Calculated properties

| Crystal | Space group | Theory | Theoretical min. direct gap [eV] |
|---|---|---|---|
| Cs₂PdI₅Br | Fmm2, #42 | HSE | 1.27 |